At the SG4 level, Cs2SiS3 [#12] shows an E_form of -1.13 eV atom⁻¹.

At the PET-OMat-S (machine-learned potential) level, the Ag-Ni-Sn compound Ag2NiSn [#129] shows a lowest optical phonon frequency at Γ (imaginary shown as negative) of 51.67 cm-1.

At the WC level, Mg3Zn3S4Te2 [#156] (remark: doubtful: the gap is so narrow that the bands may be crossed or inverted) shows a calculated band gap of 0.06 eV.

According to MACE-MPA-0 (machine-learned potential), ordered Ba0.5Sr0.5AgP [#164] has a B0 of 54 GPa.

According to r2SCAN+D4, Bi4O3Te3 [R3m] has an effective mass of electrons of 0.23 m0.

At the DFT (r2SCAN) level, zircon-type hafnium silicate (+1% uniaxial deformation along [001]) (remark: doubtful: two programs disagree under PBEsol) shows a harmonic average of the effective mass of holes over crystal directions of 2.169 m0.

At the r2SCAN-L level, MnIn2SnO6 [R3] shows a magnetization M of 0.50 μB per atom.

According to PBEsol+DMFT, the Sc-Ti-Pd compound ScTiPd [#189] has a calculated band gap of 0.00 eV.

At the WC level, LiBa2RuO6 (lithium barium ruthenium oxide) [#139] (at the lattice parameters of LiSr2RuO6) shows an electronic DOS in a window of about ±0.2 eV centered on the Fermi energy of 0.483 states/eV per atom.

At the HSE06@PBE level, Ca2SbTaO6 [#148] (under 6 GPa pressure) shows a calculated band gap of 2.32 eV.

At the r2SCAN+D3(BJ) level, Sr2SnI6 (strontium tin iodide) [#166] shows an effective mass of electrons of 0.43 m0.

According to PET-OMAD-S (machine-learned potential), PdAlCl6 (palladium aluminum chloride) [#2] has an E_form of -0.89 eV atom⁻¹.

At the hybrid DFT (HSE06) level, W5Co [Cmmm] shows a calculated band gap of 0.00 eV.

According to PBEsol+DMFT, the Ta-Co-Ir-Al compound Ta4Co3Ir3Al6 [#42] (Fmm2-type order, 75% pairs of dissimilar atoms) has a calculated band gap of 0.00 eV.

According to MN12-SX, MgSc2SiO6 [R-3] (remark: doubtful) has an effective mass of electrons of 1.64 m0.

At the SCAN level, PtSnMoS6 (platinum tin molybdenum sulfide) [#156] shows an electronic DOS in a window of about ±0.2 eV centered on the Fermi energy of 0.170 states/eV per atom.